{"compound": "Hf3Nb3Pd2", "space_group": "No. 71", "method": "DFT (r2SCAN)", "remark": "doubtful: the cell and its end members may not have kept one structure", "mixing enthalpy with respect to Cmmm Nb3Pd and Cmmm Hf3Pd [meV/atom]": 47.92}